Computed values

Within HSE06, an Al<sub>3</sub>As<sub>4</sub>B(11-20) slab (R3m) (5.8 Å thick) is found to have a theoretical direct band gap of 0.503 eV.

An isolated sheet of GeSeSnTe (Pm) (1L nanosheet) was studied in rev-vdW-DF2, where its theoretical direct band gap equals 0.863 eV.

a GeSSn<sub>2</sub>Te<sub>2</sub>(11-20) slab (P3m1) (6.3 Å thick) was studied in r2SCAN, where its theoretical direct band gap equals 0.526 eV.

An isolated sheet of MoSeTe<sub>3</sub>W (P2<sub>1</sub>/m) (2-layer slab) was studied in HSE06@PBE, where its theoretical direct band gap equals 1.496 eV.

A (10-10) film of BN (about 9 Å thick) was studied in PBE0@PBE, where its theoretical direct band gap equals 6.994 eV.

Within r²SCAN+D3(BJ), an isolated sheet of ordered GaSe<sub>0.5</sub>S<sub>0.5</sub> (P6<sub>3</sub>mc) (2-layer slab) is found to have a theoretical direct band gap of 2.322 eV.

Within HSE06, the (11-20) surface of CaMg2Bi2 (P-3m1) (9.6 Å film) is found to have a theoretical direct band gap of 1.060 eV.

ordered In<sub>0.75</sub>Ga<sub>0.25</sub>Se (Pm) was studied in PBE0@PBE, where its theoretical direct band gap equals 1.606 eV.